clean TiN(100) surface, reaction Mo(CO)6 → MoC6O6* (in which its C bonds to the surface's N), 1.16 nm² cell, gas at 10 Pa
functional: transition-state theory on optB88-vdW//r2SCAN+rVV10
remark: r2SCAN+rVV10 missed its lab check on sticking probabilities; the product can fall back, so it assumes a further step that takes 1 s; with estimated vibrations
log10 of the net rate per site in s⁻¹, ignoring competing reactions (150 °C): -2.9
log10 of the net rate per site in s⁻¹, ignoring competing reactions (250 °C): -5.2
log10 of the net rate per site in s⁻¹, ignoring competing reactions (350 °C): -6.9
log10 of the net rate per site in s⁻¹, ignoring competing reactions (450 °C): -8.1

amorphous SiO2 with 4.1 OH per nm², reaction O-[C3H9Si]* + GaCl3 → O-GaCl2* + [C3H9Si]Cl at a full inhibitor layer of (dimethylamino)trimethylsilane (bound by SiMe3(NMe2) + H* → SiC3H9* + C2H7N; 2.8 per nm²), less one molecule per cell,, 1.45 nm² cell, gas at 10 Pa
functional: transition-state theory on ωB97M-V//r2SCAN+rVV10
remark: not checked against measurements; one patch of a glass that a learned potential made; the slab has a lower form; with estimated vibrations
log10 of the rate constant of the reaction from the adsorbed state in s⁻¹ (250 °C): -1.7